Computed values

- aluminum antimonide (No. 216): r2SCAN+D3(BJ) compression modulus 58 GPa [observed: bulk modulus = 57 GPa (zincblende, EDXD)]
- Cu₂InAlO₄ (No. 149): SevenNet-l3i5 (machine-learned potential) compression modulus 150 GPa